{"formula": "amorphous InGaZnO_x (In/Ga/Zn molar ratio 2/3/1)", "case": "In atom (bonded to 6 O; 3.69 Å from the defect) at interstitial H (charge -1; as a hydroxyl; nearest metals In at 2.6 Å, Ga at 2.8 Å, In at 2.9 Å, Ga at 3.0 Å and In at 3.1 Å)", "xc": "DFT-r2SCAN", "remark": "such values missed their lab check, which had only other elements; a learned potential made the glass; metals trap two of the electrons, and in HSE06 such forms are almost never as stable as charge +1; includes a lasting rearrangement of the glass", "quadrupole coupling C_Q of ¹¹⁵In [MHz]": -104, "field-gradient asymmetry η": 0.80}
{"formula": "non-crystalline In-Zn oxide of metal composition In:Zn = 1:5", "case": "O atom (neighbours Zn at 1.98 Å (which has 4 O), Zn at 2.00 Å (4 O), In at 2.08 Å (5 O), In at 2.29 Å (6 O)), defect-free, quenched sample 5, 1 eV broadening, energy scale calibrated to ZnO's measured peak", "xc": "r2SCAN with a full core hole", "remark": "not checked against measurements; a learned potential made the glass", "peak cross-section of the O K-edge absorption (1st of 2 peaks) [Mb]": 0.85, "peak cross-section of the O K-edge absorption (2nd of 2 peaks) [Mb]": 1.08}
{"formula": "beta-silicon nitride", "sg": "P6₃/m", "case": "Al at the Si position paired with C at the Si position, net spin 1 μB at charge -2 and 0 μB at charge -3", "xc": "HISS", "remark": "the pair isn't bound at some charges; such values missed their lab check", "vertical photoionization energy (electron release from charge -3) [eV]": 3.42, "vertical emission energy if radiative (hole capture at charge -3) [eV]": 3.20}
{"formula": "atomistic model 3 of SiO₂ on the (001) surface of silicon", "case": "Si atom (bonded to 4 Si at 2.43 to 2.51 Å; 1.8 Å from the defect's centre; 3.4 Å into the Si from the interface) at a Si vacancy with added H (charge 0; spin moment 1 μB; 3.0 Å into the Si from the interface) in a stack", "xc": "r2SCAN ΔSCF on HSE06 geometries", "remark": "atoms' shifts narrowly missed their lab check; one small model of the interface; the mean of any spin-split line; atoms move off their sites; the frozen core made Si's shifts 12% too large in test molecules", "core-level Si 2p binding-energy shift (relative to the mean line inside the Si without the defect) [eV]": 0.19}
{"formula": "SiH₃Cl* dissociating to SiH₂Cl* + H* on Co/Si-terminated CoSi(100) at 3.2 Me-amd/nm²", "case": "1.56 nm² cell, Me-amd: N,N'-dimethylacetamidinate", "xc": "harmonic transition-state theory on optB88-vdW//rev-vdW-DF2", "remark": "the same calculation in rev-vdW-DF2 missed its lab check on clean surfaces' barriers; the layer has a lower arrangement that the search missed; the surface itself rearranges; the layer rearranges into a higher form than its reference, and a lower one may exist", "log10 of the reaction probability per collision from the gas (300 °C, if the layer doesn't block it)": -0.2}
{"formula": "the gas-phase ligand exchange SiH3N(CH3)2 + SiF4 → SiH2FN(CH3)2 + SiHF3", "xc": "transition-state theory with Eckart tunneling on ωB97M-V//ωB97X-D3(BJ)", "remark": "not checked against measurements", "log10 of the rate constant in cm³ molecule⁻¹ s⁻¹ (100 °C, high-pressure limit)": -32.9, "log10 of the rate constant in cm³ molecule⁻¹ s⁻¹ (200 °C, high-pressure limit)": -29.0, "log10 of the rate constant in cm³ molecule⁻¹ s⁻¹ (300 °C, high-pressure limit)": -26.5, "log10 of the rate constant in cm³ molecule⁻¹ s⁻¹ (400 °C, high-pressure limit)": -24.7}
{"formula": "V (vanadium)", "sg": "Im3̄m", "case": "F at an interstitial site, under 1 bar of F2, if no compound forms", "xc": "DFT-r2SCAN", "remark": "not checked against measurements; run without spin, though r2SCAN would give the crystal moments; beyond the dilute limit, so only a formal value", "log10 of the solubility in F atoms per host atom (100 °C)": 29.6, "log10 of the solubility in F atoms per host atom (400 °C)": 14.7, "log10 of the solubility in F atoms per host atom (800 °C)": 7.8}
{"formula": "amorphous InGaZnO_x (In/Ga/Zn molar ratio 3/1/1)", "case": "Zn atom (bonded to 4 O and 1 H; to 5 O without the defect; 1.79 Å from the defect) at an O vacancy holding one H (charge +1; as H on metal; the missing O was bonded to 2 In and 2 Zn; nearest metals Zn at 1.7 Å, Zn at 1.8 Å, In at 2.5 Å, In at 2.7 Å and Zn at 3.6 Å)", "xc": "HSE06 on r2SCAN geometries", "remark": "such values missed their lab check; a learned potential made the glass", "quadrupole coupling C_Q of ⁶⁷Zn [MHz]": 18.1}
{"formula": "tetragonal SrTiO3", "sg": "I4/mcm", "case": "Hg on Ti's site, net spin 1 μB at charge -1 and 0 μB at charge -2", "xc": "DFT-r2SCAN", "remark": "one charge is never the lowest (negative U); the carrier changes its orbital on the way; depends on the cell's size; may include a distortion of the host itself; from an extrapolated curve; such barriers missed their lab check, and real ones can be far lower", "classical capture barrier from the configuration-coordinate curves (hole capture at charge -2) [eV]": 0.02}
{"formula": "vertically stacked bilayer of PtSSe over PtS₂ (PtSSe ordered Se-Pt-S from below) in AbC BcA stacking", "case": "sites lettered from the bottom, anions in capitals, strained to a common lattice", "xc": "optB86b-vdW", "remark": "not checked against measurements", "valence band maximum relative to the vacuum above [eV]": -6.405, "conduction band minimum relative to the vacuum above [eV]": -5.379}
{"formula": "the reaction MoCpN(CO)* → MoCpN* + CO* on Mo(110) precovered with 10.7 O per nm²", "case": "1.12 nm² cell", "xc": "optB88-vdW//rev-vdW-DF2", "remark": "the same calculation in rev-vdW-DF2 missed its lab check on clean surfaces' barriers; the layer rearranges into a higher form than its reference, and a lower one may exist; the layer has a lower arrangement that the search missed; the barrier may be far too high, as the path may not begin at the reactant's lowest pose", "activation barrier from the adsorbed reactant [eV]": 1.34}
{"formula": "amorphous InGaZnO_x (In/Ga/Zn molar ratio 5/1/6)", "case": "Ga atom (bonded to 4 O; 3.83 Å from the defect) at an O vacancy holding one H (charge +1; as H on metal; the missing O was bonded to 2 In and 2 Zn; nearest metals Zn at 2.0 Å, In at 2.1 Å, In at 2.1 Å, Ga at 3.7 Å and Ga at 3.7 Å)", "xc": "LAK on r2SCAN geometries", "remark": "such values missed their lab check; a learned potential made the glass; includes a lasting rearrangement of the glass", "quadrupole coupling C_Q of ⁷¹Ga [MHz]": 12.0}
{"formula": "wurtzite zinc oxide", "case": "Os at the Zn position, charge +3, spin 1/2, about Cs symmetry, nucleus: O with 1 Os at 2.02 Å and 3 Zn at 2.06 to 2.08 Å, 2.02 Å from the atom with the most spin", "xc": "DFT-HSE06", "principal ¹⁷O hyperfine value (smallest in size) [MHz]": 4.61, "principal ¹⁷O hyperfine value (middle in size) [MHz]": 6.34, "principal ¹⁷O hyperfine value (largest in size) [MHz]": -23.4, "core-polarization part of the isotropic ¹⁷O hyperfine coupling [MHz]": 6.48}
{"formula": "one-electron reduction of aqueous [Cu(C₄H₂O₄)(H₂O)₃] to [Cu(C₄H₂O₄)(H₂O)₂]⁻ and H₂O", "case": "ligand, in any protonation state: maleate", "xc": "ωB97M-V/C-PCM//B3LYP-D4 with no outer waters and a literature proton hydration energy", "remark": "the same calculation in ωB97M-V/SMD missed its lab check", "standard reduction potential vs SHE [V]": 0.18}
{"formula": "the reaction H2* + Cl* → HCl* + H* on Ir(111) precovered with 7.8 Cl per nm²", "case": "1.03 nm² cell", "xc": "harmonic transition-state theory on r2SCAN+rVV10//rev-vdW-DF2", "remark": "the same calculation in rev-vdW-DF2 missed its lab check on clean surfaces' barriers; the layer rearranges into a higher form than its reference, and a lower one may exist; the search may have missed a lower arrangement of the layer", "log10 of the forward rate constant in s⁻¹ (200 °C, per site at unit coverages)": 8.8, "log10 of the forward rate constant in s⁻¹ (300 °C, per site at unit coverages)": 9.5, "log10 of the forward rate constant in s⁻¹ (400 °C, per site at unit coverages)": 10.0, "log10 of the backward rate constant in s⁻¹ (300 °C, per site at unit coverages)": 8.1}
{"formula": "gaseous ReF5", "case": "name: rhenium pentafluoride", "xc": "G0W0@ωB97X-D3(BJ)//ωB97X-D3(BJ)", "remark": "not checked against measurements", "binding energy of occupied level 7 (counted from the highest, with levels of like energy grouped) [eV]": 17.8, "binding energy of occupied level 8 (counted from the highest, with levels of like energy grouped) [eV]": 18.7, "binding energy of occupied level 9 (counted from the highest, with levels of like energy grouped) [eV]": 19.0, "binding energy of occupied level 10 (counted from the highest, with levels of like energy grouped) [eV]": 36.1, "binding energy of occupied level 11 (counted from the highest, with levels of like energy grouped) [eV]": 36.8, "binding energy of occupied level 12 (counted from the highest, with levels of like energy grouped) [eV]": 38.3}
{"formula": "bare ruthenium (0001) substrate", "case": "band of the antisymmetric C-H stretch of CH3 bonded to C (6 modes per cell) at the reacting site after the step SiH3(NiPr2) → SiH3* + NiPr2*, 1.0 nm² cell", "xc": "r2SCAN+rVV10", "remark": "such values missed their lab check in r2SCAN+rVV10; the product may have lower forms", "harmonic wavenumber (intensity-weighted mean) [cm-1]": 3114, "anharmonic wavenumber (Morse estimate) [cm-1]": 2985, "harmonic wavenumber with D in place of H [cm-1]": 2305}
{"formula": "chlorine incorporated in place of oxygen in an amorphous In-Ga-O network (In-to-Ga ratio of 3 to 1)", "case": "at an O site originally bonded to Ga at 1.89 Å, Ga at 1.98 Å, In at 2.15 Å, In at 2.45 Å", "xc": "HSE06 (relaxed in HSE06)", "remark": "a learned potential made the glass; not checked against measurements; one site in one model; includes a lasting rearrangement of the glass", "reaction energy of filling the O vacancy (negative if favourable) (from ½Cl2, charge 0 when empty and +1 when filled, Fermi level at the conduction band minimum) [eV]": -2.05, "reaction energy of filling the O vacancy (negative if favourable) (from ½Cl2, charge +2 when empty and +1 when filled, Fermi level at the conduction band minimum) [eV]": -0.46}
{"formula": "a-SiOₓ (x = 1.75, Si₄₀O₇₀ model)", "case": "one NH3 molecule, at one cell's bottleneck, in a ring of 7 Si and 7 O atoms, centred 1.78 Å from the nearest atom of the undisturbed glass, closest contact N to Si 1.93 Å, at the transition state", "xc": "r2SCAN+rVV10", "remark": "the glass is a bond-switching model", "Bader charge of the molecule [e]": 0.05, "longest bond length in the molecule [Å]": 1.024, "largest displacement of an atom of the glass [Å]": 0.81, "strain energy of the glass [eV]": 2.27}
{"formula": "a 4-atom Fe cluster on bare GaN(10-10)", "case": "lowest form found, unreacted with the surface", "xc": "r2SCAN+rVV10", "remark": "this method missed its lab check; rests on an intact structure that is metastable against reacting with the surface; the flat form isn't level", "energy per atom relative to the bulk metal [eV]": 1.43, "binding energy per atom against free atoms (positive if bound) [eV]": 3.46, "energy to split into adsorbed clusters of 2 and 2 atoms [eV]": 1.15}
{"formula": "monoclinic zirconium dioxide", "sg": "P2₁/c", "case": "Ni at the Zr position, charge 0, spin 1, about C1 symmetry, nucleus: O with 1 Ni at 1.87 Å and 2 Zr at 2.06 to 2.14 Å, 1.87 Å from the atom with the most spin", "xc": "r2SCAN on HSE06 geometries", "remark": "a lower, rearranged state exists; in a test radical the isotropic part was over 25% off the all-electron value", "isotropic ¹⁷O hyperfine coupling a [MHz]": -3.76, "axial ¹⁷O hyperfine coupling b (A∥ = a + 2b) [MHz]": 2.19}
{"formula": "the fourth intermediate in the aqueous cleavage of the Si-N bond of Si(NH2)2(OH)-NHSiH3 (a cluster model of silicon nitride) by acid hydrolysis with H3O⁺", "case": "2 further explicit waters, etchant at 1 mol/L, associative path; at this point: adduct", "xc": "B3LYP-D4/C-PCM", "Si-N distance (bond to the leaving group) [Å]": 2.001}
{"formula": "non-crystalline In-Ga oxide of metal composition In:Ga = 1:5", "case": "In atom (neighbours O at 2.13, 2.13, 2.13, 2.14, 2.25 and 2.35 Å; nearest metal Ga at 3.15 Å; 4.86 Å from the defect) at an O vacancy holding one H (charge 0; as H on metal; the missing O was bonded to 1 In and 2 Ga; nearest metals Ga at 1.7 Å, In at 1.9 Å, Ga at 2.3 Å, Ga at 3.3 Å and In at 3.4 Å)", "xc": "DFT-r2SCAN", "remark": "a learned potential made the glass; this form is never the stable one in HSE06", "net s spin on the atom (in its PAW sphere) [electrons]": 0.004, "net p spin on the atom (in its PAW sphere) [electrons]": 0.002, "net d spin on the atom (in its PAW sphere) [electrons]": 0.001}
{"formula": "metal-insulator-metal stack (amorphous Ta₂O₅, TiN(001) electrodes)", "case": "Ta atom (bonded to 6 O at 1.81 to 2.24 Å; 3.1 Å into the amorphous Ta2O5 from the electrode's outer plane) in a stack", "xc": "DFT-r2SCAN", "remark": "one small model of the interface", "Bader charge of Ta (ground state) [e]": 3.00, "gain of electrons on the atom with a core hole (in the bands within about 1 eV of the Fermi level)": 0.77}
{"formula": "solid W(C10H18F4P2)(CO)5 (C10H18F4P2 has SMILES CC(C)(C)P1C(F)(F)P(C(C)(C)C)C1(F)F)", "case": "molecular crystal, space group P21/c, 8 formula units per primitive cell", "xc": "r2SCAN-D4//rev-vdW-DF2", "remark": "the same calculation in rev-vdW-DF2 missed its lab check on differences between like compounds", "static sublimation energy (no vibrations) [kJ/mol]": 109.5, "sublimation enthalpy at 298 K (estimated as the static energy minus 2RT) [kJ/mol]": 104.6, "D4 dispersion part of the static sublimation energy [kJ/mol]": 73.8}
{"formula": "alpha-quartz silica", "case": "Mg at the Si position paired with Na at an interstitial site, in its lowest form at each charge", "xc": "HSEsol", "remark": "not checked against measurements", "relaxation volume (charge -1, Fermi level at the valence band top) [Å³]": 35.3, "relaxation volume (charge -1, Fermi level at the conduction band bottom) [Å³]": 18.6, "slope of the formation energy with tensile biaxial strain in the (001) plane (charge -1, Fermi level at the valence band top) [meV/%]": -168, "slope of the formation energy with tensile strain under uniaxial stress along [100] (charge -1, Fermi level at the valence band top, minimum over orientations) [meV/%]": -121, "slope of the formation energy with tensile strain under uniaxial stress along [100] (charge -1, Fermi level at the valence band top, maximum over orientations) [meV/%]": -42}
{"formula": "adsorbed Pt monomer on TiN(111) with a full NH overlayer that continues the N sublattice", "xc": "r2SCAN+rVV10", "remark": "a lower site may have been missed; the adatom is metastable, as it's lower once it enters or rearranges the surface; it has partly or wholly broken a bond of the surface; an idealized termination", "distance to the nearest H atom (at its lowest site) [Å]": 1.51, "height above the clean surface's outermost atom (at its lowest site) [Å]": 1.64, "Bader charge (at its lowest site) [e]": -0.45, "magnitude of its Hirshfeld spin moment (at its lowest site) [μB]": 0.00}
{"formula": "Ni(111) with its terrace covered by 1.2 Cl per nm²", "case": "etch step *Ni + *Cl → NiCl(g) (the Ni is an adatom, and takes Cl from the terrace), 0.83 nm² cell", "xc": "r2SCAN+rVV10", "remark": "not checked against measurements", "reaction energy (to the adsorbed products, before desorption) [eV]": 0.08, "reaction energy (to the adsorbed product in its lowest form found) [eV]": 0.00}
{"formula": "dimerized Si₀.₅Ge₀.₅(100)-(2×1) with all dimer atoms singly capped by hydrogen", "case": "etch step F2(g) → F (on the site's neighbour Si) + F (on the site's own Si), with the surface's Si-Si (the named bond) parted (the first reaction of F2 near the Si-Si back bond of (*GeH)(*Si)2SiH), near the site: one Si that starts bonded to Si at 2.35, Si at 2.36, Si at 2.40 and Ge at 2.41 Å, 1.22 nm² cell", "xc": "RPBE//r2SCAN+rVV10", "remark": "not checked against measurements; one random arrangement of the alloy", "reaction energy (from the separated reactants to the product) [eV]": -6.16}
{"formula": "SiH₃SiHSiH₃* dissociation to SiH₃SiH* and SiH₃* on the mixed Ni/Si termination of NiSi(010) (b < a < c setting)", "xc": "rev-vdW-DF2", "remark": "the surface itself rearranges", "Si-Si distance in the transition state (breaking bond) [Å]": 3.26, "magnitude of the transition state's imaginary frequency (rigid slab) [cm-1]": 88, "net Bader charge on the adsorbate in the transition state [e]": 0.41, "zero-point correction to the forward barrier [eV]": -0.01}
{"formula": "reaction AlH3(N(CH3)3)* → AlH2(N(CH3)3)* + H* on Rh(111) precovered with 1.3 hfac per nm²", "case": "1.57 nm² cell, hfac: hexafluoroacetylacetonate", "xc": "RPBE//rev-vdW-DF2", "remark": "the clean surface's value is doubtful; the clean surface's cell may differ in width", "energy of the transition state less that on the clean surface, both relative to the gas [eV]": -0.42}
{"formula": "amorphous InGaZnO_x (In/Ga/Zn molar ratio 3/2/1)", "case": "O atom (bonded to 1 In, 1 Ga and 1 Zn at 1.82 to 2.10 Å), defect-free, quenched sample 7", "xc": "LAK on r2SCAN geometries", "remark": "such values missed their lab check; a learned potential made the glass", "quadrupole coupling C_Q of ¹⁷O [MHz]": 4.30}